First-principles data

Q: What does GGA-PBE give for ThCr2Si2-type BaPd2As2 (I4/mmm)?
A: The density of states within about 0.4 eV of the Fermi energy is 0.507 states/eV per atom.

In the lab, bulk HgTe (F-43m) shows a band gap of 0.0 eV (300 K).
Task: estimate the HSE06 result for the (110) facet of coloradoite (mercury telluride) (slab thickness = 11.8 Å).
Answer: computed smallest direct gap 0.895 eV

Task: estimate the r²SCAN+D3(BJ) result for MoTiSe₂Te₂ (P3m1).
Answer: density of states within about 0.4 eV of the Fermi energy 0.310 states/eV per atom

Task: estimate the PBE+D3(BJ) result for a sheet of α-MgCl2 (R-3m) (3 layers).
Answer: cleavage energy Ecl 0.20 J/m^2